Computed values

Crystal; System; Theory; Remark; Result
gas-phase abstraction Pt(CH3)2(cod) + Br → Pt(cyclo[CH2CH2CHCHCH2CHCHCH])(CH3)2 + HBr; cod: 1,5-cyclooctadiene; PW6B95-D3(BJ)//ωB97X-D3(BJ); "the same calculation in ωB97M-V missed its lab check on activation energies; the saddle lies below the separated products"; enthalpy of activation at 298 K (doublet pathway, from separated reactants) -14.1 kJ/mol
protolysis reaction ZrCl4(g) + CH3CH(CH3)OH(g) → Zr(CH3CH(CH3)O)Cl3(g) + HCl(g); -; PW6B95-D3(BJ)//ωB97X-D3(BJ); the same calculation in ωB97M-V missed its lab check on activation energies; 298 K activation enthalpy for the singlet channel measured from the separated-reactant asymptote -3.2 kJ/mol